Calculated properties

When gas-phase abstraction from CrO$_2$Cl$_2$ by CH$_3$ to form CrO$_2$Cl and CH$_3$Cl is calculated with PBE0-D3(BJ)//ωB97X-D3(BJ) (remark: the same calculation in ωB97M-V missed its lab check on activation energies), the activation enthalpy at 298 K relative to the separated reactants on the doublet surface is -9.4 kJ/mol.
We ran HSE06 on a complex of aluminum replacing germanium and phosphorus replacing germanium in alpha-quartz GeO$_2$ (charge +1, spin 1/2, about C1 symmetry, nucleus: Ge with 4 O at 1.73 to 1.75 Å, 3.99 Å from the atom with the most spin) (remark: HSE06, which gave the structure, may spread the hole too far; the isotropic part lacks core polarization) and found that its ⁷³Ge Fermi contact hyperfine interaction is 3.40 MHz and its ⁷³Ge dipolar hyperfine constant T (A∥ = a$_{iso}$ + 2T) is -0.11 MHz.
We ran RPBE on rescaled r²SCAN geometries on a suspended (110)-oriented film, 1.16 nm in thickness, of Al$_2$Sc (Fd$\bar{3}$m) (9-atomic-layer slab, Al termination on both surfaces, 300 K, current ∥ [1$\bar{1}$0]) (remark: not checked against measurements) and found that its ballistic Landauer conductance per width is 6.36 G₀/nm, its specific ballistic conductance G$_b$/A is 0.421 ×10¹⁵ S/m², its Sharvin conductance per unit area relative to the bulk value is 0.789 and its ratio of electrical conductivity to that of the bulk for a common constant relaxation time is 0.705.
We ran harmonic transition-state theory on r²SCAN+rVV10//rev-vdW-DF2 on the reaction Al(CH3CH(CH2)CH3)3* → Al(CH3CH(CH2)CH3)2* + CH3CH(CH2)CH3* on Al/Sc-terminated Al3Sc(111) precovered with 15.3 Al per nm² (lateral cell area: 2.03 nm²) (remark: the same calculation in rev-vdW-DF2 missed its lab check on clean surfaces' barriers; the surface itself rearranges; an adsorbed state may be short-lived; the layer rearranges into a higher form than its reference, and a lower one may exist; no saddle, as the path falls straight to the products; may be too fast, as any rise to the separated fragments isn't counted) and found that its 200 °C forward rate constant, log10(k/s⁻¹) is 12.5, its 300 °C forward rate constant, log10(k/s⁻¹) is 12.4 and its 400 °C forward rate constant, log10(k/s⁻¹) is 12.4.
When a Ti atom (in C8H25N4Ti; bonded to 4 N, and to O of the surface) of reacted Ti(NMe2)4 (turned into C8H25N4Ti (with H from the slab, on O)) on OH/NH-terminated β-Si$_3$N$_4$(0001) with 6.0 OH nm⁻² and 6.0 NH nm⁻² (adsorbate coverage of 0.67 per nm²) is calculated with r²SCAN on r²SCAN+rVV10 geometries (remark: the surface is metastable, as it has a lower form; other products may be lower), the Q$_{Bader}$ of Ti (ground state) is 2.08 e, the Bader charge of Ti with the core hole (hole charge included) is 1.80 e and the Bader electrons gained by the adsorbate upon core-hole creation (overestimates the charge transfer) is 0.15.
When the reaction Sn-O + CH3OH → Sn-OCH3 + H-O of one molecule with one Sn-O bond in amorphous phase of SnO$_2$ (one bond selected for low product energy, r = 2.09 Å, CN(attacked Sn) = 6 O, CN(leaving O) = 3 Sn, angles to the bond at the leaving atom 106° and 124°) is calculated with r²SCAN+rVV10 (remark: barely checked against measurements; a learned potential made the glass; probably about 0.2 eV too low, to judge by coupled cluster on molecules; the search is unsure in glasses with a metal; a higher saddle may lie on the way), the transition-state energy relative to the gas-phase molecule and pristine glass is 1.58 eV.
We ran rev-vdW-DF2 on the fragmentation of surface-bound SiI$_3$CH$_2$CHCH$_2$ into CH$_2$CHCH$_2$ and SiI$_3$ adsorbates on NiSi(010) (Ni and Si in the terminating layer, unit cell edges b < a < c) (remark: not checked against measurements; an adsorbate has partly split) and found that its reaction energy relative to isolated adsorbed species, without coadsorbate interactions is -0.94 eV.
We ran PW6B95-D3(BJ)//ωB97X-D3(BJ) on the pre-reaction complex of the gas-phase protolysis PtH$_2$F$_4$ + H$_2$ → PtH$_3$F$_3$ + HF (2S+1 = 1) (remark: not checked against measurements; strong spin-orbit coupling is left out) and found that its enthalpy change from the free reactants at 298 K is -80.5 kJ/mol.
When Ca on Al's site next to a vacancy of O in alpha-Al2O3 (R-3c) (charge 0, spin 1/2, about C1 symmetry, nucleus: Al with 5 O at 1.80 to 1.97 Å, 2.91 Å from the atom with the most spin) is calculated with HSE06 (remark: the isotropic part lacks core polarization), the ²⁷Al Fermi contact coupling A$_{iso}$ is 82.8 MHz and the b(²⁷Al) = (A$_∥$ − A$_{iso}$)/2 is 10.5 MHz.
We ran detailed balance with unit sticking on RPBE//rev-vdW-DF2 on Si/Ti-terminated Ti$_5$Si$_3$(0001) with adsorbed CO (remark: the same calculation in rev-vdW-DF2 missed its lab check on binding energies; the program warned about an electronic state) and found that its log10 of the thermal desorption rate constant k$_{des}$ in s⁻¹ at 200 °C is -1.9, its log10 of the thermal desorption rate constant k$_{des}$ in s⁻¹ at 300 °C is 1.3 and its log10 of the thermal desorption rate constant k$_{des}$ in s⁻¹ at 400 °C is 3.5.
When a Ga atom (neighbours O at 1.86, 1.88, 1.88 and 1.90 Å; nearest metal Ga at 2.89 Å; 4.12 Å from the defect) at an O vacancy with one H 2.1 Å away (charge 0; as H on metal; the missing O was bonded to 2 Ga; the metals nearest to the vacant site are Ga at 1.2 Å, Ga at 2.2 Å, Ga at 3.2 Å, Ga at 3.5 Å and Ga at 3.5 Å) in Ga$_2$O$_3$ (amorphous) is calculated with r²SCAN (remark: a learned potential made the glass; this form is never the stable one in HSE06), the s-orbital spin population in the atom's PAW sphere is 0.005 electrons, the p contribution to the atom's net spin in its projector augmented-wave (PAW) sphere is 0.004 electrons and the net spin of d character in the atom's projector augmented-wave sphere is 0.000 electrons.
We ran LAK on r²SCAN geometries on an O atom (bonded to 4 In; 3.86 Å from the defect) at interstitial H (charge -1; as a hydroxyl; nearest metals Ga at 2.3 Å, In at 2.4 Å, In at 2.5 Å, In at 2.7 Å and In at 2.8 Å) in amorphous In-Ga mixed oxide with a molar In-to-Ga ratio of 2:1 (remark: such values missed their lab check; a learned potential made the glass; it may ionize in a larger cell; metals trap two of the electrons, and in HSE06 such forms are almost never as stable as charge +1) and found that its ¹⁷O quadrupole coupling constant (C_Q) is 3.11 MHz.
When γ-InSe (R3m) doped with Br on 2% of the Se sites (3.4×10²⁰ cm⁻³) (bulk layered compound, periodically repeated neutral dopant, 3-fold In-coordinated site in the top half of its layer along z, undoped r2SCAN+rVV10 lattice parameters, site symmetry 3m, scalar-relativistic) is calculated with LAK on r²SCAN+rVV10 geometries (remark: not checked against measurements; another form is close in energy, and other methods may prefer it), the height of the Fermi level above the conduction band bottom for rigid-band doping of the pure crystal to the same free-electron density is 0.608 eV and the rigid-band DOS at E$_F$ of the host at the same n-type carrier concentration is 4e+21 per eV per cm³.
We ran r²SCAN-D4/SMD//B3LYP-D4 on the aqueous cleavage of the Si-O bond of Si(OH)2-O in the ring Si(OH)2O(SiH2O)4 (a cluster model of SiO2) by H2PO4⁻ (3 further explicit waters, etchant at 1 mol/L, an alternative to the lowest path found, associative path) (remark: this method missed its lab check) and found that its Δ‡G at 25 °C (greatest increase from the reactants or any preceding local minimum) is 53.9 kJ/mol.
When a V_O–2H complex near the Si$_4$O$_5$N$_2$/Si(001) interface (0.3 angstroms inside the Si$_4$O$_5$N$_2$ (amorphous) from interface 1) is calculated with r²SCAN (remark: one site in one model; one charge is only metastable; the passivant doesn't stay bonded at the defect; its depth differs with its charge; the same calculation in HSE06 missed its lab check), the +2/+1 trap level above the silicon valence band edge is -0.79 eV.
We ran r²SCAN on HSE06 geometries on Al on C's site next to interstitial C in C (Fd-3m) (charge -2, spin 1/2, about Cs symmetry, nucleus: C with 3 C at 1.32 to 1.44 Å and 1 Al at 2.04 Å, part of the defect, 1.32 Å from the atom with the most spin) (remark: in a test radical the isotropic part was over 25% off the all-electron value) and found that its carbon-13 contact hyperfine coupling is -24.5 MHz and its anisotropic ¹³C HFC A$_{aniso}$ (A∥ = A$_{iso}$ + 2A_aniso) is -1.90 MHz.
When an In atom (with a share of the trapped electrons; neighbours O at 2.08, 2.23, 2.41 and 2.51 Å; nearest metal Ga at 2.69 Å; 1.58 Å from the defect) at an O vacancy holding one H (charge -1; as H on metal; the missing O was bonded to 1 In and 2 Ga; nearest metals Ga at 1.5 Å, In at 1.6 Å, Ga at 2.3 Å, Ga at 3.3 Å and In at 3.4 Å) in amorphous In-Ga mixed oxide with a molar In-to-Ga ratio of 1:2 is calculated with r²SCAN ΔSCF (remark: not checked against measurements; a learned potential made the glass; metals trap two of the electrons, and in HSE06 such forms are almost never as stable as charge +1; without the cell's charged background, about 0.2 eV higher per unit of positive charge), the ΔE$_B$(In 3d) with respect to the pristine-film In average is -0.31 eV.
When an O atom (bonded to 2 Ga; 3.75 Å from the defect) at an O vacancy (charge 0; the missing O was bonded to 2 Ga and 1 Zn; nearest metals Ga at 1.4 Å, Ga at 1.7 Å, Zn at 2.3 Å, Ga at 3.1 Å and Ga at 3.1 Å) in amorphous Ga-Zn mixed oxide with a molar Ga-to-Zn ratio of 2:1 is calculated with r²SCAN (remark: not checked against measurements; a learned potential made the glass; with the core hole its sign may differ), the initial-state contribution to the O 1s binding energy shift from the average over O atoms in the defect-free film is 0.16 eV and the initial-state O 1s core-level binding energy shift relative to the same atom in the defect-free structure is 0.14 eV.
When a complex of iron replacing gallium and lithium replacing gallium in GaN (charge -2, Cs symmetry, local vibrational mode: the highest of 9, mostly of atoms other than the defect's Li) is calculated with RPBE at r²SCAN's lattice (remark: may lie within the host's longitudinal optical band), the harmonic vibrational wavenumber is 737 cm^-1.
We ran r²SCAN on rhodium replacing gallium in GaAs (most favourable atomic arrangement for each defect charge) and found that its Ω$_{rel}$ for q = -1 with E$_F$ at the valence-band maximum is -0.7 Å3, its V$_{rel}$ (q = -1, E$_F$ = CBM) is -18.4 Å3, its slope of defect formation energy vs. (001) biaxial tensile strain, charge state -1, Fermi level at VBM is 3 meV/% and its strain derivative of the defect formation energy under uniaxial tension along [110], charge state -1, Fermi level at the VBM is 2 meV/%.
When an unsupported 8-cation-layer Hf$_{0.5}$Zr$_{0.5}$O$_2$ (011) slab cleaved from the centrosymmetric orthorhombic Pbcn phase (indexing cell: 4.9 × 5.7 × 5.2 Å, cation order: alternating Hf/Zr planes, H$_2$O coverage: 2 per 38 Å² cell on each face) is calculated with PBEsol on r²SCAN+rVV10 geometries (remark: not checked against measurements), the E(parent bulk) − E(monoclinic P21/c bulk) is 146.2 meV per cation.
We ran ωB97M-V//r²SCAN+rVV10 on the ligand transfer F* + SnCl2 → Cl* + SnFCl, which hands Cl to a top Zn atom (originally bonded to 4 F and 1 O) on fluorinated wurtzite ZnO(10-10), with 11.9 F per nm² (1.34 nm² cell) (remark: not checked against measurements; the surface is metastable, as it has a lower form) and found that its energy of the most strongly bound state found relative to the separated reactants is -2.07 eV and its ΔE from the most strongly bound state found to the isolated products is 1.74 eV.
We ran r²SCAN-D4/SMD//B3LYP-D4 on Si-O bond cleavage in Si(OH)$_3$-OH by HF in aqueous solution (4 added explicit waters, c(etchant) = 1 mol/L, along the associative path) (remark: this method missed its lab check; the change with temperature is unreliable) and found that its log10 of the pseudo-first-order Eyring rate constant per bond in s⁻¹ at 80 °C and 1 mol/L etchant is 3.6.
We ran DD-RSH-CAM on interstitial Ag in monoclinic As2Se3 (P21/c) (remark: a lower state may be missing; less sure for a partly filled d or f shell; this method missed its lab check) and found that its E(+/-) - E$_{VBM}$ is 1.84 eV and its E$_{CBM}$ - E(+/-) is 0.31 eV.
When a complex of a substitutional gold atom and a substitutional indium atom in Si (charge -1, spin 1/2, about Cs symmetry, nucleus: Si with 3 Si at 2.32 to 2.35 Å and 1 Au at 2.35 Å, 4.13 Å from the atom with the most spin) is calculated with r²SCAN on HSE06 geometries (remark: rough, as it's sensitive to the k-mesh; the isotropic part lacks core polarization), the Fermi-contact hyperfine coupling a for silicon-29 is 25.2 MHz and the ²⁹Si anisotropic hyperfine parameter b (with A∥ = a + 2b) is 1.39 MHz.
We ran rev-vdW-DF2 on an ordered monolayer of the thiol C12H23F3S (R-SH → RS* + ½ H2, R = 12,12,12-trifluorododecyl) on bare (111)-oriented rhodium surface (surface density 4.6 molecules per nm², 2 in each cell) (remark: this kind of calculation missed its lab check) and found that its film thickness from the topmost atom of the uncoated substrate to the topmost atom of the monolayer, ignoring hydrogen is 15.2 angstrom.
When Hdmap adsorbed on Al/Cu-terminated θ-CuAl2(101) (Hdmap: 1-dimethylamino-2-propanol) is calculated with r²SCAN+rVV10//rev-vdW-DF2 (remark: the same calculation in rev-vdW-DF2 missed its lab check on binding energies), the ΔG$_{ads}$ (harmonic approximation, 200 °C, 10 Pa) is -0.21 eV, the ΔG$_{ads}$ (harmonic approximation, 300 °C, 10 Pa) is 0.08 eV and the ΔG$_{ads}$ (harmonic approximation, 400 °C, 10 Pa) is 0.36 eV.
When one Xe atom in a-Si:H with 10 at.% H (H$_{12}$Si$_{108}$ model) (at the transition state in the bottleneck of one simulation cell, centered 1.38 Å from the nearest atom of the unperturbed glass, shortest contact Xe···Si 2.67 Å) is calculated with r²SCAN+rVV10 (remark: a learned potential made the glass; bonds of the glass change; what the saddle joins is unconfirmed; the barrier is only a lower bound for its path; another electronic state may be lower; a lower path may be missing), the highest harmonic vibrational wavenumber of the guest in the rigid glass is 130 cm^-1 and the 2nd highest harmonic normal-mode frequency of the gas species with the glass network fixed is 100 cm^-1.
When the band of the rock of CH3 bonded to In (mixed with the motion of the slab's own bonds; 3 modes per cell) at the reacting site after the step O-SiMe3* + InMe3 → O-InMe2* + SiMe4 (earlier: SiMe3(NMe2) binds at O-H and loses NMe2 as HNMe2) on α-cristobalite SiO$_2$(101) with a single-silanol density of 4.9 nm⁻² (A$_{cell}$ = 1.6 nm²) is calculated with r²SCAN+rVV10 (remark: not checked against measurements; the product may have lower forms; less sure, as it couples to atoms that were held), the IR band intensity per simulation cell (electric field along the surface normal) is 57 km/mol.
When InGaZnO$_4$ (R3m) doped with tungsten to 4.9×10²⁰ atoms/cm³ (4% of the indium sites) (Ga and Zn separated into different layers, periodic neutral dopants, undoped r2SCAN lattice parameters, site sym. 3m, w/o SOC) is calculated with r²SCAN (remark: the same calculation in HSE06 missed its lab check; dopant states pin the Fermi level, so the carrier count is an estimate), the calculated Δ(E$_C$ − E$_V$) on doping for the host-like band edges is -0.002 eV.
When the reaction Ru(C6H6)(chd)* → Ru(cyclo[CH2CHCHCHCHCH])(C6H6)* + H* on Al-terminated RuAl(100) precovered with 1.2 chd per nm² (1.61 nm² cell, chd: 1,3-cyclohexadiene) is calculated with harmonic transition-state theory on r²SCAN+rVV10//rev-vdW-DF2 (remark: the same calculation in rev-vdW-DF2 missed its lab check on clean surfaces' barriers; may be too fast, as any rise to the separated fragments isn't counted), the 200 °C forward rate constant, log10(k/s⁻¹) is -3.2, the 300 °C forward rate constant, log10(k/s⁻¹) is -0.5, the 400 °C forward rate constant, log10(k/s⁻¹) is 1.4 and the log10 of the unblocked reaction probability per gas-surface encounter at 300 °C (no blocking by the layer) is -10.8.
When gaseous As2H4 (name: diarsane) is calculated with binary-encounter-Bethe (BEB) theory on G0W0 levels//ωB97X-D3(BJ) (remark: not checked against measurements), the ionization rate constant K$_{iz}$ for Maxwellian electrons at T$_e$ = 2 eV is 5e-16 m³/s, the ionization rate constant K$_{iz}$ for Maxwellian electrons at T$_e$ = 3 eV is 3.6e-15 m³/s, the ionization rate constant K$_{iz}$ for Maxwellian electrons at T$_e$ = 5 eV is 2e-14 m³/s and the ionization rate constant K$_{iz}$ for Maxwellian electrons at T$_e$ = 10 eV is 9.1e-14 m³/s.